When the reaction Ru(cymene)(tmm)(g) + 14 NH3(g) → Ru(s) + 14 HCN(g) + 24 H2(g) (cymene: p-cymene, tmm: trimethylenemethane) is calculated with ωB97M-V with measured sublimation enthalpies (remark: this method missed its lab check), the ΔH_r at 298 K is 25.56 eV.
We ran DLPNO-CCSD(T)/CBS//B3LYP-D4 plus ωB97M-V/SMD solvation on H3O⁺ attack on Si(SiH3)F2-SiH3 (a molecular model of silicon) in water with hydrolysis of the Si–Si bond (microsolvated by 3 additional H2O, c(etchant) = 1 mol/L, direct path without an adduct) (remark: this method missed its lab check; probably too high, as the hydronium must stay beside the bond) and found that its Gibbs free energy of activation ΔG‡ at 25 °C for the greatest climb from the reactants or any previously reached minimum is 165.4 kJ/mol and its log₁₀(k_TST/s⁻¹) per bond (25 °C, [etchant] = 1 M) is -16.2.
When interstitial Au (Au_{i}) in alpha-quartz silica (charge +2, spin 1/2, about C2 symmetry, nucleus: O with 2 Si at 1.70 Å and 1 Au at 2.04 Å, 2.04 Å from the atom with the most spin, mean of 2 alike) is calculated with PBEsol on HSE06 geometries, the ¹⁷O Fermi contact term is -20.6 MHz, the electron–nuclear dipolar coupling constant T for ¹⁷O (A∥ = A_iso + 2T) is -12.1 MHz, the ¹⁷O quadrupole coupling constant is 6.84 MHz and the spin-up minus spin-down electron count in the atom's Voronoi cell is 0.072 electrons.
We ran LDA on perovskite-structured SrTiO3 ((111) film clamped to the lattice of BaSnO3, space group Cc, pseudocubic axes a ≤ b ≤ c) (remark: the same calculation in PBEsol on the r2SCAN+rVV10 structure missed its lab check) and found that its aa component of the electronic dielectric tensor is 5.36, its b-axis optical permittivity is 5.53 and its high-frequency relative permittivity parallel to the c axis is 5.54.
We ran r2SCAN on a Zn atom (bonded to 5 O; 2.96 Å from the defect) at interstitial H (charge -1; as H on metal; nearest metals In at 1.9 Å, In at 1.9 Å, In at 2.8 Å, Zn at 3.0 Å and Zn at 3.2 Å) in amorphous In-Ga-Zn-O (In:Ga:Zn = 5:1:6) (remark: such values missed their lab check; a learned potential made the glass; usually not the lowest form at this charge; the sign means little, as η is near 1) and found that its electric quadrupole interaction constant C_Q(⁶⁷Zn) is -10.6 MHz and its quadrupole asymmetry parameter η is 0.92.
We ran RPBE//r2SCAN+rVV10 on the reaction Ti* + 4 F* + 3 CH4(g) → Ti vacancy + TiF(CH3)3(g) + 3 HF(g) at a top Ti atom (originally bonded to 4 O and 2 F) on (101) facet of anatase TiO2, fluorinated with 10.3 F per nm² (1.16 nm² supercell) (remark: r2SCAN+rVV10 missed its lab check on which materials etch) and found that its energy change of the overall reaction per etched atom is 7.88 eV.
When dissociative electron attachment to gas-phase TiF(OH) yielding F⁻ and Ti(OH) is calculated with ωB97M-V//ωB97X-D3(BJ) (remark: not checked against measurements; a ground state's spin is unsure), the thermodynamic threshold (T = 0 K) is 3.23 eV.
We ran B2GP-PLYP-D3(BJ)//ωB97X-D3(BJ) on the gas-phase dissociative electron attachment e⁻ + NiCl2(cod) → NiCl2⁻ + cod (cod: 1,5-cyclooctadiene) (remark: not checked against measurements) and found that its thermodynamic threshold (T = 0 K) is -2.13 eV.
When an O vacancy occupied by two H in amorphous In-Ga-Zn oxide with In:Ga:Zn = 1:3:6 (site-averaged value) is calculated with HSE06 (relaxed in HSE06) + transition-state theory with r2SCAN prefactors (remark: a learned potential made the glass; not checked against measurements), the log₁₀(k/s⁻¹), 2 M–H → M–H + hydroxyl via the lowest barrier, charge state 0, 100 °C is -1.7, the log₁₀(k/s⁻¹), 2 M–H → M–H + hydroxyl via the lowest barrier, charge state 0, 250 °C is 2.5 and the log₁₀(k/s⁻¹), 2 M–H → M–H + hydroxyl via the lowest barrier, charge state 0, 400 °C is 4.9.
We ran HSE06 + Boltzmann transport with a constant relaxation time on rhombohedral Sr2Au6Ga3 (space group No. 167) (r²SCAN geometry) (remark: the same calculation in r2SCAN missed its lab check on Hall coefficients for a constant mean free path) and found that its ordinary R_H at 295 K (H ∥ a, low-field limit, negative if electron-like) is -13.3 ×10⁻¹⁰ m³/C, its weak-field ordinary Hall constant at 295 K for a c-axis field (positive if hole-like) is -6.17 ×10⁻¹⁰ m³/C and its direction-averaged ordinary low-field Hall coefficient R_H at 295 K (negative for electrons) is -10.9 ×10⁻¹⁰ m³/C.
We ran optB88-vdW//rev-vdW-DF2 on BC adsorbed on Al/Sc-terminated Al3Sc(111) (remark: the same calculation in rev-vdW-DF2 missed its lab check) and found that its formation energy relative to BH3(g), CH4(g) and H2(g) is 0.72 eV.
When interstitial Mo in monoclinic HfO2 (space group P21/c) (charge +1, spin 1/2, about C1 symmetry, nucleus: O with 3 Hf at 2.03 to 2.12 Å, 2.93 Å from the atom with the most spin) is calculated with DD-PBE0 on HSE06 geometries, the ¹⁷O Fermi contact term is -17.7 MHz, the electron–nuclear dipolar coupling constant T for ¹⁷O (A∥ = A_iso + 2T) is -3.63 MHz, the ¹⁷O quadrupole coupling constant is 0.91 MHz and the spin-up minus spin-down electron count in the atom's Voronoi cell is 0.032 electrons.